Formula  Symmetry  System  Theory  Remark  Result
HfSSe  P-3m1, no. 164  -  r2SCAN+D3(BJ)  -  calculated smallest direct gap 1.892 eV
FrCsKLaI6  F-43m, no. 216  -  r2SCAN+D3(BJ)  -  calculated band gap 3.77 eV
Pt3RhCu2Al6  I4mm  +1% biaxial strain in the (001) plane  PET-OMat-S (machine-learned potential)  without LO-TO splitting  highest zone-center phonon frequency 333 cm-1
CsAuTe  Cmcm, no. 63  -  PBEsol  -  calculated smallest direct gap 1.774 eV
CdSn2Se2Te  P3m1, no. 156  +1.5% equibiaxial strain in (0001)  r2SCAN-L  -  volume 28.2 Å³/atom
Mo2Si  P-3m1, no. 164  -  HSE03  -  volume 14.4 Å³/atom
MoO2I2  C2/c, no. 15  6 GPa  vdW-DF-cx  -  calculated band gap 0.00 eV
TiNb2Si2C5  R3m, no. 160  constrained to the HfNb2Si2C5 lattice  r²SCAN  -  mean distance to the nearest neighbour 1.989 Å; mean distance from the Ti site to its 4 nearest neighbours 2.057 Å
K2CaZnSTe2  Cm, no. 8  -  PET-OMat-S (machine-learned potential)  without LO-TO splitting  highest zone-center phonon frequency 327 cm-1
InAl4P4Sb  R3m, no. 160  -  GAM  -  calculated band gap 0.58 eV
Mg2SeTe  P4/mmm  -  PET-OMat-S (machine-learned potential)  -  lowest optical phonon at the zone centre (negative if imaginary) 30.46 cm⁻¹
WTi2Al  P42/mmc, no. 131  -  r²SCAN  -  density of states within about 0.2 eV of the Fermi level 1.377 states/eV per atom
Sr2N2Cl  C2/c, no. 15  constrained to the Ba2N2Cl lattice  PET-OMAD-S (machine-learned potential)  -  lowest optical phonon at the zone centre (negative if imaginary) 49.54 cm⁻¹
Ga4Te3Se  Pm  +1.5% shear strain between [100] and [010]  r2SCAN+D3(BJ)  -  energy relative to the unstrained cell 0.649 meV/atom; shear stress 0.477 GPa
wurtzite BAs  -  -  PBEsol on HSE06 bands with spin–orbit coupling  doubtful  hole mobility at 300 K (mean over directions) 6031 cm²/(V s); hole mobility at 300 K (in the basal plane) 7335 cm²/(V s); hole mobility at 300 K (along c) 3422 cm²/(V s); hole mobility at 300 K (along the stress) 3422 cm²/(V s); hole mobility at 300 K (across the stress, on average) 7335 cm²/(V s)
Ti6PtTe2  P-62m  -  SCAN  -  volume 17.8 Å³/atom